Relaxed structures from a DFT study of Ti on Al's site at the intrinsic stacking fault on (111) in AlN (F-43m)

They can include metastable forms, forms that only their symmetry keeps from distorting, and reference structures, such as a clean host or a free molecule. Many lattices were held, and may come from another functional. Learned potentials proposed many of the starting structures, and made any amorphous part.

A periodic cell with the fault and a point defect at one site (131 Al, 132 N and 1 Ti atoms, charge +1), relaxed in r2SCAN:
264
Lattice="9.2651 -5.3492 0 0 10.6984 0 0 0 27.6933" pbc="T T T"
Al 4.633 -2.675 0.014
Al 7.721 -2.675 0.014
Al 0 -0.001 0.013
Al 3.089 -0.001 0.013
Al 6.177 -0.001 0.013
Al 1.544 2.674 0.013
Al 4.633 2.674 0.013
Al 7.721 2.674 0.014
Al 0 5.349 0.014
Al 3.089 5.348 0.013
Al 6.177 5.349 0.014
Al 1.544 8.023 0.014
N 4.633 -2.676 1.913
N 7.721 -2.675 1.913
N 0.001 -0.001 1.912
N 3.089 -0.001 1.913
N 6.177 -0.001 1.912
N 1.545 2.674 1.913
N 4.633 2.674 1.913
N 7.722 2.674 1.913
N 0 5.348 1.913
N 3.089 5.348 1.912
N 6.178 5.348 1.913
N 1.545 8.022 1.913
Al 6.177 -3.567 2.531
Al 4.633 -0.893 2.529
Al 7.721 -0.892 2.53
Al 0 1.782 2.529
Al 3.089 1.782 2.529
Al 6.178 1.782 2.529
Al 1.544 4.457 2.529
Al 4.633 4.457 2.529
Al 7.722 4.457 2.53
Al 0.001 7.131 2.531
Al 3.089 7.13 2.53
Al 1.545 9.805 2.529
N 6.177 -3.567 4.433
N 1.546 -0.893 4.432
N 4.633 -0.893 4.432
N 7.72 -0.892 4.431
N 0.001 1.783 4.432
N 3.089 1.782 4.433
N 6.178 1.783 4.432
N 1.544 4.456 4.432
N 4.634 4.456 4.432
N 7.724 4.458 4.431
N 0.001 7.131 4.433
N 3.089 7.129 4.431
Al 7.721 -4.458 5.048
Al 6.177 -1.785 5.048
Al 9.262 -1.782 5.043
Al 1.543 0.889 5.041
Al 4.635 0.889 5.041
Al 7.722 0.891 5.048
Al 3.089 3.567 5.041
Al 6.181 3.567 5.043
Al 1.544 6.239 5.048
Al 4.634 6.239 5.048
Al 0.001 8.914 5.048
Al 3.089 8.91 5.043
N 9.261 -1.782 6.948
N 6.182 3.567 6.948
N 3.089 8.909 6.948
N 7.723 -4.458 6.951
N 6.176 -1.784 6.951
N 1.546 0.89 6.952
N 4.633 0.89 6.951
N 7.72 0.891 6.951
N 3.089 3.564 6.951
N 1.545 6.238 6.951
N 4.634 6.238 6.951
N 0.003 8.915 6.951
Al 3.089 -0.011 7.532
Al 1.537 2.678 7.532
Al 4.642 2.678 7.532
Al 7.718 -2.676 7.567
Al 6.181 -0.003 7.567
Al 9.264 0.002 7.567
Al 7.726 2.673 7.567
Al 9.262 5.346 7.567
Al 3.089 5.352 7.567
Al 6.18 5.351 7.567
Al 1.543 8.019 7.567
Al 4.635 8.019 7.567
N 7.718 -2.673 9.468
N 0.001 0 9.469
N 3.089 -0.027 9.462
N 6.177 0 9.47
N 9.262 0.001 9.468
N 1.523 2.687 9.462
N 4.656 2.687 9.462
N 7.726 2.676 9.467
N 3.089 5.347 9.469
N 6.181 5.351 9.467
N 1.545 8.018 9.467
N 4.633 8.018 9.467
Al 6.177 -3.567 10.099
Al 9.23 -3.579 10.107
Al 4.662 -0.917 10.107
Al 7.724 -0.894 10.1
Ti 3.089 1.782 10.097
Al 6.213 1.77 10.107
Al 1.538 4.494 10.107
Al 4.641 4.494 10.107
Al 7.719 4.455 10.1
Al 0.001 7.131 10.099
Al 3.089 7.134 10.1
Al 1.516 9.781 10.107
N 6.177 -3.566 11.989
N 1.544 -0.892 11.99
N 4.633 -0.892 11.99
N 7.721 -0.892 11.99
N 0 1.783 11.99
N 3.089 1.783 12.015
N 6.177 1.783 11.99
N 1.544 4.458 11.99
N 4.633 4.458 11.99
N 7.721 4.458 11.99
N 0 7.132 11.989
N 3.089 7.132 11.99
Al 6.182 -1.787 12.63
Al 9.262 -1.781 12.63
Al 1.515 0.874 12.646
Al 4.662 0.874 12.646
Al 7.727 0.889 12.63
Al 3.089 3.6 12.646
Al 6.181 3.568 12.63
Al 9.26 3.562 12.63
Al 1.543 6.247 12.63
Al 4.634 6.247 12.63
Al 7.715 6.238 12.63
Al 3.088 8.911 12.63
N 7.721 -4.457 14.505
N 3.088 -1.782 14.504
N 6.176 -1.783 14.504
N 1.543 0.892 14.509
N 4.633 0.892 14.509
N 7.72 0.892 14.504
N 0 3.566 14.505
N 3.088 3.567 14.509
N 6.176 3.566 14.505
N 1.544 6.241 14.505
N 4.632 6.241 14.504
N 0 8.916 14.505
Al 6.177 -3.566 15.134
Al 9.261 -3.564 15.137
Al 4.632 -0.895 15.137
Al 7.72 -0.891 15.134
Al 3.088 1.783 15.137
Al 6.18 1.785 15.137
Al 1.541 4.46 15.137
Al 4.636 4.46 15.137
Al 7.721 4.458 15.134
Al 0 7.133 15.134
Al 3.088 7.132 15.134
Al 1.544 9.803 15.137
N 6.176 -3.565 17.01
N 1.544 -0.891 17.011
N 4.632 -0.891 17.011
N 7.72 -0.891 17.01
N 0 1.784 17.011
N 3.088 1.784 17.011
N 6.176 1.784 17.011
N 1.544 4.458 17.011
N 4.632 4.458 17.011
N 7.72 4.458 17.01
N 0 7.133 17.01
N 3.088 7.133 17.01
Al 7.72 -4.457 17.637
Al 3.088 -1.783 17.637
Al 6.177 -1.783 17.637
Al 1.543 0.892 17.638
Al 4.632 0.892 17.638
Al 7.721 0.892 17.637
Al -0.001 3.567 17.637
Al 3.088 3.567 17.637
Al 6.177 3.567 17.637
Al 1.544 6.242 17.637
Al 4.632 6.242 17.637
Al -0.001 8.916 17.637
N 7.72 -4.457 19.523
N 3.088 -1.782 19.524
N 6.176 -1.782 19.523
N 1.544 0.892 19.524
N 4.632 0.892 19.524
N 7.72 0.892 19.523
N -0.001 3.567 19.524
N 3.088 3.567 19.524
N 6.176 3.567 19.524
N 1.544 6.242 19.523
N 4.632 6.242 19.523
N -0.001 8.916 19.524
Al 4.632 -2.674 20.156
Al 7.72 -2.674 20.156
Al -0.001 0.001 20.156
Al 3.088 0.001 20.156
Al 6.176 0.001 20.156
Al 1.544 2.675 20.156
Al 4.632 2.675 20.156
Al 7.72 2.675 20.156
Al -0.001 5.35 20.156
Al 3.088 5.35 20.156
Al 6.176 5.35 20.156
Al 1.544 8.024 20.156
N 4.632 -2.674 22.046
N 7.72 -2.674 22.046
N 0 0 22.046
N 3.088 0 22.046
N 6.176 0 22.046
N 1.544 2.675 22.046
N 4.632 2.675 22.046
N 7.721 2.675 22.046
N 0 5.349 22.046
N 3.088 5.35 22.046
N 6.176 5.35 22.046
N 1.544 8.024 22.046
Al 6.176 -3.566 22.674
Al 1.544 -0.891 22.674
Al 4.632 -0.891 22.674
Al 7.72 -0.891 22.674
Al 0 1.783 22.674
Al 3.088 1.783 22.674
Al 6.176 1.783 22.674
Al 1.544 4.458 22.674
Al 4.632 4.458 22.674
Al 7.72 4.458 22.674
Al 0 7.132 22.674
Al 3.088 7.133 22.674
N 6.177 -3.566 24.567
N 1.544 -0.892 24.567
N 4.632 -0.892 24.567
N 7.721 -0.892 24.567
N 0 1.783 24.567
N 3.088 1.783 24.567
N 6.177 1.783 24.567
N 1.544 4.457 24.567
N 4.632 4.458 24.567
N 7.721 4.458 24.567
N 0 7.132 24.567
N 3.088 7.132 24.567
Al 7.721 -4.458 25.191
Al 3.088 -1.783 25.191
Al 6.177 -1.783 25.191
Al 1.544 0.891 25.191
Al 4.632 0.891 25.191
Al 7.721 0.891 25.191
Al 0 3.566 25.191
Al 3.088 3.566 25.191
Al 6.177 3.566 25.191
Al 1.544 6.241 25.191
Al 4.632 6.241 25.191
Al 0 8.915 25.191
N 7.721 -4.458 27.087
N 3.088 -1.784 27.087
N 6.177 -1.784 27.087
N 1.544 0.891 27.087
N 4.633 0.891 27.086
N 7.721 0.891 27.087
N 0 3.565 27.087
N 3.089 3.565 27.086
N 6.177 3.566 27.087
N 1.544 6.24 27.087
N 4.633 6.24 27.087
N 0 8.915 27.087

A periodic cell with the fault and a point defect at one site (131 Al, 132 N and 1 Ti atoms, charge +1), relaxed in r2SCAN:
264
Lattice="9.2651 -5.3492 0 0 10.6984 0 0 0 27.6933" pbc="T T T"
Al 7.717 -2.675 0.005
Al 6.181 -0.003 0.005
Al 9.263 0.003 0.005
Al 7.725 2.674 0.005
Al 9.262 5.347 0.005
Al 3.089 5.353 0.005
Al 6.179 5.352 0.005
Al 1.543 8.02 0.005
Al 4.635 8.02 0.005
N 7.717 -2.673 1.906
N 0.001 0 1.908
N 3.089 -0.026 1.9
N 6.176 0 1.908
N 9.261 0.002 1.906
N 1.522 2.687 1.9
N 4.655 2.687 1.9
N 7.725 2.677 1.906
N 3.089 5.348 1.908
N 6.181 5.351 1.906
N 1.544 8.019 1.906
N 4.633 8.019 1.906
Al 6.177 -3.566 2.538
Al 9.229 -3.579 2.546
Al 4.662 -0.917 2.546
Al 7.723 -0.893 2.538
Ti 3.088 1.783 2.535
Al 6.213 1.77 2.546
Al 1.537 4.495 2.546
Al 4.64 4.495 2.546
Al 7.719 4.456 2.538
Al 0 7.132 2.538
Al 3.089 7.135 2.538
Al 1.516 9.782 2.546
N 6.177 -3.566 4.428
N 1.544 -0.892 4.43
N 4.633 -0.892 4.43
N 7.721 -0.892 4.429
N 0 1.783 4.43
N 6.177 1.783 4.43
N 1.544 4.458 4.43
N 4.633 4.458 4.43
N 7.721 4.458 4.429
N 0 7.132 4.428
N 3.089 7.132 4.429
N 3.088 1.783 4.455
Al 6.182 -1.787 5.069
Al 9.262 -1.781 5.069
Al 1.515 0.874 5.085
Al 4.662 0.874 5.085
Al 7.727 0.889 5.069
Al 3.089 3.6 5.085
Al 6.181 3.568 5.069
Al 9.26 3.562 5.069
Al 1.543 6.247 5.069
Al 4.634 6.247 5.069
Al 7.715 6.238 5.069
Al 3.089 8.911 5.069
N 7.721 -4.458 6.953
N 3.088 -1.783 6.952
N 6.177 -1.783 6.953
N 1.543 0.891 6.957
N 4.633 0.891 6.957
N 7.721 0.891 6.953
N 0.001 3.566 6.952
N 3.088 3.567 6.957
N 6.176 3.566 6.952
N 1.545 6.241 6.953
N 4.632 6.241 6.953
N 0 8.915 6.953
Al 4.633 -2.675 7.591
Al 7.721 -2.675 7.591
Al 3.088 -0.003 7.594
Al 6.181 -0.003 7.595
Al 1.542 2.676 7.594
Al 4.635 2.676 7.594
Al 7.721 2.674 7.591
Al 0 5.349 7.591
Al 6.176 5.349 7.591
Al 9.261 5.347 7.595
Al 3.088 5.354 7.595
Al 1.544 8.024 7.591
N 4.633 -2.675 9.475
N 7.721 -2.675 9.475
N 0 0 9.477
N 3.088 0 9.477
N 6.177 0 9.477
N 1.544 2.674 9.477
N 4.633 2.674 9.477
N 7.721 2.674 9.475
N 0 5.349 9.475
N 3.088 5.349 9.477
N 6.177 5.349 9.475
N 1.544 8.024 9.475
Al 6.177 -3.566 10.111
Al 1.544 -0.892 10.112
Al 4.633 -0.892 10.112
Al 7.722 -0.892 10.112
Al 0 1.783 10.112
Al 3.088 1.783 10.113
Al 6.177 1.783 10.112
Al 1.544 4.458 10.112
Al 4.633 4.458 10.112
Al 7.72 4.457 10.112
Al 0 7.132 10.111
Al 3.088 7.133 10.112
N 6.177 -3.566 11.998
N 1.544 -0.892 11.999
N 4.633 -0.892 11.999
N 7.721 -0.892 11.999
N 0 1.783 11.999
N 3.088 1.783 11.999
N 6.177 1.783 11.999
N 1.544 4.457 11.999
N 4.633 4.457 11.999
N 7.721 4.457 11.999
N 0 7.132 11.998
N 3.088 7.132 11.999
Al 7.721 -4.458 12.63
Al 3.088 -1.783 12.63
Al 6.177 -1.783 12.63
Al 1.544 0.891 12.63
Al 4.633 0.891 12.63
Al 7.721 0.891 12.63
Al 0 3.566 12.63
Al 3.088 3.566 12.63
Al 6.177 3.566 12.63
Al 1.544 6.241 12.63
Al 4.633 6.241 12.63
Al 0 8.915 12.63
N 7.721 -4.458 14.51
N 3.088 -1.783 14.51
N 6.177 -1.783 14.51
N 1.544 0.891 14.51
N 4.633 0.891 14.51
N 7.721 0.891 14.51
N 0 3.566 14.51
N 3.088 3.566 14.51
N 6.177 3.566 14.51
N 1.544 6.241 14.51
N 4.633 6.241 14.51
N 0 8.915 14.51
Al 6.177 -3.566 15.129
Al 1.544 -0.892 15.129
Al 4.633 -0.892 15.129
Al 7.721 -0.892 15.129
Al 0 1.783 15.129
Al 3.088 1.783 15.129
Al 6.177 1.783 15.129
Al 1.544 4.458 15.129
Al 4.633 4.457 15.129
Al 7.721 4.457 15.129
Al 0 7.132 15.129
Al 3.088 7.132 15.129
N 6.177 -3.566 17.012
N 1.544 -0.892 17.012
N 4.633 -0.892 17.012
N 7.721 -0.892 17.012
N 0 1.783 17.012
N 3.088 1.783 17.012
N 6.177 1.783 17.012
N 1.544 4.457 17.012
N 4.633 4.457 17.012
N 7.721 4.457 17.012
N 0 7.132 17.012
N 3.088 7.132 17.012
Al 7.721 -4.458 17.626
Al 3.088 -1.783 17.626
Al 6.177 -1.783 17.626
Al 1.544 0.891 17.626
Al 4.633 0.891 17.626
Al 7.721 0.891 17.626
Al 0 3.566 17.626
Al 3.088 3.566 17.626
Al 6.177 3.566 17.626
Al 1.544 6.24 17.626
Al 4.633 6.24 17.626
Al 0 8.915 17.626
N 7.721 -4.458 19.522
N 3.089 -1.784 19.522
N 6.177 -1.783 19.522
N 1.544 0.891 19.522
N 4.633 0.891 19.522
N 7.721 0.891 19.522
N 0 3.566 19.522
N 3.089 3.566 19.522
N 6.177 3.566 19.522
N 1.544 6.24 19.522
N 4.633 6.24 19.522
N 0 8.915 19.522
Al 4.633 -2.675 20.143
Al 7.721 -2.675 20.143
Al 0 0 20.142
Al 3.089 0 20.142
Al 6.177 0 20.142
Al 1.544 2.674 20.142
Al 4.633 2.674 20.142
Al 7.721 2.674 20.143
Al 0 5.349 20.143
Al 3.089 5.349 20.142
Al 6.177 5.349 20.143
Al 1.544 8.023 20.143
N 4.633 -2.676 22.042
N 7.721 -2.675 22.042
N 0.001 0 22.042
N 3.089 -0.001 22.042
N 6.177 0 22.042
N 1.544 2.674 22.042
N 4.633 2.674 22.042
N 7.722 2.674 22.042
N 0 5.349 22.042
N 3.089 5.348 22.042
N 6.177 5.349 22.042
N 1.545 8.023 22.042
Al 6.177 -3.567 22.66
Al 1.545 -0.893 22.659
Al 4.633 -0.893 22.659
Al 7.72 -0.892 22.659
Al 0 1.783 22.659
Al 3.089 1.783 22.658
Al 6.178 1.783 22.659
Al 1.544 4.457 22.659
Al 4.633 4.457 22.659
Al 7.722 4.458 22.659
Al 0 7.132 22.66
Al 3.089 7.131 22.659
N 6.177 -3.567 24.563
N 1.545 -0.893 24.562
N 4.632 -0.893 24.562
N 7.719 -0.891 24.561
N 0 1.784 24.562
N 3.089 1.783 24.563
N 6.177 1.784 24.562
N 1.544 4.457 24.562
N 4.634 4.457 24.562
N 7.723 4.458 24.561
N 0 7.132 24.563
N 3.089 7.129 24.561
Al 7.721 -4.457 25.178
Al 6.177 -1.784 25.178
Al 9.262 -1.781 25.173
Al 1.543 0.89 25.171
Al 4.635 0.89 25.171
Al 7.721 0.892 25.178
Al 3.089 3.568 25.171
Al 6.181 3.568 25.173
Al 1.544 6.24 25.178
Al 4.634 6.24 25.178
Al 0.001 8.914 25.178
Al 3.089 8.911 25.173
N 7.723 -4.457 27.082
N 6.175 -1.783 27.082
N 9.261 -1.781 27.079
N 1.545 0.891 27.082
N 4.633 0.891 27.082
N 7.72 0.892 27.082
N 3.089 3.565 27.082
N 6.182 3.568 27.079
N 1.544 6.238 27.082
N 4.633 6.238 27.082
N 0.002 8.915 27.082
N 3.089 8.91 27.079
Al 3.089 -0.01 27.663
Al 1.536 2.679 27.663
Al 4.641 2.679 27.663

A periodic cell with the fault and a point defect at one site (131 Al, 132 N and 1 Ti atoms, charge +1), relaxed in r2SCAN:
264
Lattice="9.2651 -5.3492 0 0 10.6984 0 0 0 27.6933" pbc="T T T"
Al 4.636 -2.676 0.016
Al 7.715 -2.638 0.023
Ti 0.002 0 0.013
Al 3.125 -0.012 0.023
Al 6.178 0 0.015
Al 7.693 2.65 0.023
Al 1.552 2.712 0.023
Al 4.631 2.673 0.016
Al 3.09 5.349 0.015
Al 6.143 5.337 0.023
Al 0.001 5.352 0.016
Al 1.574 7.999 0.023
N 4.632 -2.674 1.907
N 7.721 -2.674 1.907
N 0 0 1.934
N 3.089 0 1.907
N 6.177 0 1.906
N 1.544 2.675 1.907
N 4.633 2.675 1.907
N 7.721 2.674 1.907
N 0 5.349 1.907
N 3.088 5.349 1.906
N 6.177 5.349 1.907
N 1.544 8.024 1.907
Al 6.173 -3.564 2.547
Al 4.638 -0.894 2.547
Al 7.72 -0.885 2.547
Al 3.092 1.785 2.547
Al 6.172 1.779 2.547
Al 1.545 4.464 2.547
Al 4.627 4.455 2.547
Al 0 7.128 2.547
Al 3.093 7.128 2.547
Al 1.573 -0.909 2.564
Al 0 1.817 2.564
Al 7.692 4.441 2.564
N 6.176 -3.566 4.431
N 9.264 -3.565 4.436
N 1.544 -0.892 4.436
N 4.631 -0.892 4.432
N 7.72 -0.892 4.432
N 3.087 1.783 4.431
N 6.176 1.783 4.432
N 9.264 1.783 4.431
N 1.543 4.458 4.432
N 4.632 4.457 4.432
N 7.719 4.457 4.436
N 3.087 7.133 4.432
Al 7.717 -4.456 5.073
Al 3.091 -1.785 5.074
Al 6.176 -1.783 5.07
Al 1.546 0.893 5.073
Al 4.632 0.891 5.07
Al 7.72 0.892 5.07
Al -0.001 3.571 5.073
Al 3.087 3.566 5.07
Al 6.172 3.564 5.073
Al 9.264 3.563 5.073
Al 1.543 6.241 5.07
Al 4.631 6.24 5.07
N 7.72 -4.458 6.956
N 3.087 -1.783 6.956
N 6.176 -1.783 6.955
N 9.264 -1.783 6.956
N 1.543 0.892 6.956
N 4.631 0.892 6.955
N 7.72 0.892 6.955
N 3.087 3.566 6.955
N 6.175 3.566 6.956
N 9.264 3.566 6.956
N 1.543 6.241 6.955
N 4.632 6.241 6.955
Al 9.264 -5.349 7.591
Al 4.632 -2.675 7.591
Al 7.72 -2.674 7.591
Al 3.088 0 7.591
Al 6.176 0 7.59
Al 9.264 0.001 7.591
Al 1.543 2.675 7.591
Al 4.631 2.674 7.591
Al 7.72 2.674 7.591
Al 3.087 5.349 7.59
Al 6.175 5.349 7.591
Al 1.543 8.024 7.591
N 4.632 -2.674 9.479
N 7.72 -2.674 9.478
N -0.001 0 9.479
N 3.087 0 9.478
N 6.176 0 9.478
N 1.543 2.675 9.479
N 4.632 2.675 9.478
N 7.72 2.675 9.479
N -0.001 5.35 9.478
N 3.087 5.349 9.478
N 6.176 5.35 9.478
N 1.543 8.024 9.478
Al 6.176 -3.566 10.111
Al 1.544 -0.891 10.111
Al 4.632 -0.891 10.111
Al 7.72 -0.891 10.111
Al -0.001 1.783 10.111
Al 3.088 1.783 10.111
Al 6.176 1.783 10.111
Al 1.543 4.458 10.111
Al 4.632 4.458 10.11
Al 7.72 4.458 10.111
Al -0.001 7.132 10.111
Al 3.087 7.133 10.111
N 6.176 -3.566 12.001
N 1.544 -0.891 12.001
N 4.632 -0.891 12.001
N 7.721 -0.891 12
N 0 1.783 12.001
N 3.088 1.784 12.001
N 6.176 1.783 12.001
N 1.544 4.458 12.001
N 4.632 4.458 12
N 7.721 4.458 12.001
N 0 7.133 12.001
N 3.088 7.133 12.001
Al 7.72 -4.457 12.629
Al 3.088 -1.783 12.629
Al 6.177 -1.783 12.629
Al 1.544 0.892 12.629
Al 4.632 0.892 12.629
Al 7.721 0.892 12.629
Al 0 3.567 12.629
Al 3.088 3.567 12.629
Al 6.176 3.567 12.629
Al 1.544 6.241 12.629
Al 4.632 6.241 12.629
Al 0 8.916 12.629
N 7.721 -4.457 14.512
N 3.089 -1.783 14.512
N 6.177 -1.783 14.512
N 1.545 0.892 14.512
N 4.633 0.892 14.512
N 7.721 0.892 14.512
N 0.001 3.567 14.512
N 3.089 3.567 14.511
N 6.177 3.566 14.512
N 1.545 6.241 14.512
N 4.633 6.241 14.512
N 0.001 8.916 14.512
Al 6.177 -3.566 15.126
Al 1.545 -0.891 15.126
Al 4.633 -0.891 15.126
Al 7.721 -0.891 15.126
Al 0.001 1.783 15.126
Al 3.089 1.784 15.126
Al 6.177 1.783 15.126
Al 1.545 4.458 15.126
Al 4.633 4.458 15.126
Al 7.721 4.458 15.126
Al 0 7.133 15.126
Al 3.089 7.133 15.127
N 6.178 -3.566 17.012
N 1.546 -0.891 17.012
N 4.634 -0.891 17.012
N 7.722 -0.891 17.012
N 0.001 1.783 17.012
N 3.09 1.783 17.012
N 6.178 1.783 17.012
N 1.545 4.458 17.012
N 4.634 4.458 17.012
N 7.722 4.458 17.012
N 0.001 7.132 17.012
N 3.09 7.133 17.012
Al 7.722 -4.457 17.622
Al 3.09 -1.783 17.622
Al 6.178 -1.783 17.622
Al 1.546 0.892 17.622
Al 4.634 0.892 17.623
Al 7.722 0.892 17.622
Al 0.001 3.566 17.622
Al 3.09 3.567 17.622
Al 6.178 3.567 17.622
Al 1.546 6.241 17.623
Al 4.634 6.241 17.623
Al 0.001 8.916 17.622
N 7.723 -4.457 19.521
N 3.09 -1.783 19.521
N 6.178 -1.783 19.521
N 1.546 0.892 19.521
N 4.635 0.892 19.521
N 7.723 0.891 19.521
N 0.002 3.566 19.521
N 3.091 3.566 19.521
N 6.179 3.567 19.521
N 1.546 6.24 19.521
N 4.634 6.241 19.521
N 0.002 8.915 19.521
Al 4.633 -2.674 20.138
Al 7.722 -2.674 20.137
Al 0.002 0 20.136
Al 3.091 0 20.137
Al 6.179 0 20.139
Al 1.546 2.675 20.136
Al 4.635 2.675 20.137
Al 7.723 2.674 20.137
Al 0.002 5.348 20.137
Al 3.09 5.349 20.139
Al 6.178 5.35 20.137
Al 1.546 8.023 20.137
N 4.633 -2.673 22.039
N 7.722 -2.675 22.039
N 0.002 0 22.039
N 3.091 0.001 22.039
N 6.179 0 22.04
N 1.548 2.674 22.039
N 4.637 2.676 22.039
N 7.724 2.674 22.039
N 0.002 5.346 22.039
N 3.091 5.349 22.04
N 6.178 5.35 22.039
N 1.546 8.023 22.039
Al 6.175 -3.564 22.65
Al 1.548 -0.893 22.647
Al 0.002 1.785 22.646
Al 3.094 1.785 22.649
Al 7.721 4.457 22.646
Al 0.002 7.128 22.649
Al 4.635 -0.891 22.656
Al 7.723 -0.892 22.656
Al 6.179 1.782 22.655
Al 1.547 4.457 22.655
Al 4.635 4.458 22.656
Al 3.09 7.132 22.656
N 6.174 -3.564 24.556
N 1.546 -0.892 24.558
N 4.633 -0.891 24.56
N 7.722 -0.894 24.559
N 0.002 1.783 24.557
N 3.095 1.785 24.556
N 6.18 1.783 24.559
N 1.546 4.455 24.559
N 4.636 4.458 24.559
N 7.723 4.457 24.557
N 0.002 7.126 24.555
N 3.089 7.133 24.56
Al 7.715 -4.454 25.138
Al 1.554 0.896 25.138
Al 0.002 8.906 25.138
Al 3.094 -1.785 25.176
Al 6.177 -1.78 25.176
Al 4.638 0.891 25.176
Al 7.721 0.888 25.176
Al 0.002 3.57 25.176
Al 3.092 3.569 25.176
Al 6.175 3.564 25.176
Al 1.548 6.237 25.176
Al 4.631 6.24 25.177
N 7.701 -4.446 27.07
N 3.089 -1.783 27.079
N 6.174 -1.781 27.077
N 1.567 0.904 27.069
N 4.638 0.894 27.077
N 7.722 0.887 27.077
N 0.001 3.565 27.079
N 3.093 3.568 27.077
N 6.178 3.567 27.079
N 1.546 6.236 27.077
N 4.63 6.243 27.078
N 0.001 8.89 27.069
